Simulation summary

- PrSi [Pnma]: r²SCAN avg. imaginary dielectric constant from band-to-band transitions (800–2500 nm) 18.0, average C_abs/V of a small sphere in water (λ = 700–1350 nm) 5.6 μm² per μm³, average C_abs/V of a small sphere in water (λ = 400–700 nm) 12.8 μm² per μm³
- Sc₁₁Ge₁₀ [No. 139]: r²SCAN avg. imaginary dielectric constant from band-to-band transitions (800–2500 nm) 30.3, average C_abs/V of a small sphere in water (λ = 700–1350 nm) 4.4 μm² per μm³, average C_abs/V of a small sphere in water (λ = 400–700 nm) 12.7 μm² per μm³
- Sc₅Al₄ [No. 193]: r²SCAN avg. imaginary dielectric constant from band-to-band transitions (800–2500 nm) 43.5, average C_abs/V of a small sphere in water (λ = 700–1350 nm) 5.2 μm² per μm³, average C_abs/V of a small sphere in water (λ = 400–700 nm) 21.8 μm² per μm³
- HfTaC₂ [No. 166]: r²SCAN avg. imaginary dielectric constant from band-to-band transitions (800–2500 nm) 12.4, average C_abs/V of a small sphere in water (λ = 700–1350 nm) 11.1 μm² per μm³, average C_abs/V of a small sphere in water (λ = 400–700 nm) 17.3 μm² per μm³
- Dy₆Ni₂Si [No. 71]: r²SCAN avg. imaginary dielectric constant from band-to-band transitions (800–2500 nm) 37.9, average C_abs/V of a small sphere in water (λ = 700–1350 nm) 5.5 μm² per μm³, average C_abs/V of a small sphere in water (λ = 400–700 nm) 16.2 μm² per μm³
- MgPd8 [I4/mmm]: r²SCAN avg. imaginary dielectric constant from band-to-band transitions (800–2500 nm) 43.5, average C_abs/V of a small sphere in water (λ = 700–1350 nm) 3.5 μm² per μm³, average C_abs/V of a small sphere in water (λ = 400–700 nm) 17.4 μm² per μm³
- Zr5S7 [P-1]: r²SCAN avg. imaginary dielectric constant from band-to-band transitions (800–2500 nm) 36.1, average C_abs/V of a small sphere in water (λ = 700–1350 nm) 6.0 μm² per μm³, average C_abs/V of a small sphere in water (λ = 400–700 nm) 33.5 μm² per μm³
- TaMn2B4 [Immm]: r²SCAN avg. imaginary dielectric constant from band-to-band transitions (800–2500 nm) 33.4, average C_abs/V of a small sphere in water (λ = 700–1350 nm) 4.4 μm² per μm³, average C_abs/V of a small sphere in water (λ = 400–700 nm) 14.0 μm² per μm³
- MnGa₄ [No. 229]: r²SCAN avg. imaginary dielectric constant from band-to-band transitions (800–2500 nm) 9.6, average C_abs/V of a small sphere in water (λ = 700–1350 nm) 4.2 μm² per μm³, average C_abs/V of a small sphere in water (λ = 400–700 nm) 7.1 μm² per μm³
- Mn₃Ni₅ [No. 65]: r²SCAN avg. imaginary dielectric constant from band-to-band transitions (800–2500 nm) 38.7, average C_abs/V of a small sphere in water (λ = 700–1350 nm) 3.25 μm² per μm³, average C_abs/V of a small sphere in water (λ = 400–700 nm) 9.3 μm² per μm³
- Pd20Te7 [R-3]: r²SCAN avg. imaginary dielectric constant from band-to-band transitions (800–2500 nm) 39.9, average C_abs/V of a small sphere in water (λ = 700–1350 nm) 5.4 μm² per μm³, average C_abs/V of a small sphere in water (λ = 400–700 nm) 17.6 μm² per μm³
- V₄SiC₂ [No. 63]: r²SCAN avg. imaginary dielectric constant from band-to-band transitions (800–2500 nm) 45.3, average C_abs/V of a small sphere in water (λ = 700–1350 nm) 4.2 μm² per μm³, average C_abs/V of a small sphere in water (λ = 400–700 nm) 13.9 μm² per μm³